- ordered Sc0.5In0.5N (R-3m): DFT (LDA) hole mass (harmonic mean over directions) 0.407 m_e
- TiZr2SiO8 (C2/m): optB88-vdW hole mass (harmonic mean over directions) 1.996 m_e
- ordered Hf0.75Zr0.25Se1.5S0.5, freestanding sheet: GLLB-SC hole mass (harmonic mean over directions) 0.234 m_e
- La2SeO6 (C2/c): PBE+D3 (remark: doubtful) hole mass (harmonic mean over directions) 3.056 m_e
- Li2BiSbO6 (R3): rSCAN (remark: doubtful) hole mass (harmonic mean over directions) 3.143 m_e
- Ge2SSe (Pmc21), sheet, 3 layers: DFT-PBEsol hole mass (harmonic mean over directions) 0.419 m_e
- TlF-I, freestanding sheet, 4 layers: DFT (LDA) (remark: doubtful) hole mass (harmonic mean over directions) 1.120 m_e
- Cs2ZnCl4 (P21/m): DFT-r2SCAN (remark: doubtful) hole mass (harmonic mean over directions) 1.425 m_e
- ordered Cd0.5Zn0.5Cl2 (P2/m): DFT (LDA) (remark: doubtful) hole mass (harmonic mean over directions) 1.247 m_e
- YScAl2O6 (Imm2): optB86b-vdW hole mass (harmonic mean over directions) 1.160 m_e
- ordered In0.625Ga0.125Al0.25P (Fmm2): DFT-PBE hole mass (harmonic mean over directions) 0.199 m_e, energy of mixing from In3AlP4 and Ga3AlP4 in the I-42m structure 9.637 meV/atom
- YScAl2N4 (Pmm2): DFT (LDA) hole mass (harmonic mean over directions) 0.429 m_e
- ZnPO3 (R3): PBE+D3 (remark: doubtful) hole mass (harmonic mean over directions) 5.804 m_e
- As2Te3 (C2/m), sheet, 3 layers: r²SCAN+D3(BJ) (remark: doubtful) hole mass (harmonic mean over directions) 0.675 m_e
- ordered Hg0.5Zn0.5Se0.5Te0.5 (P3m1): rSCAN (remark: doubtful: the gap is so narrow that the bands may be inverted) hole mass (harmonic mean over directions) 0.103 m_e
- SnGeS2Se2 (Pm): r²SCAN+rVV10 (remark: doubtful) hole mass (harmonic mean over directions) 0.565 m_e